We ran optB88-vdW//rev-vdW-DF2 on the reaction Rh(MeCp)(chd)* + H* → Rh(chd)* + MeCpH* on Rh(211) (MeCpH: 1-methylcyclopentadiene, chd: 1,3-cyclohexadiene) (remark: this method puts whole depositions too far uphill; an adsorbate's ring lies on the surface, and has nearly left its metal) and found that its reaction energy at infinite separation of the adsorbed species is -1.83 eV.